Simulation summary

At the PBEsol level, plutonium oxyfluoride [P4/nmm] shows a lowest optical phonon at the zone centre (negative if imaginary) of 98.07 cm⁻¹.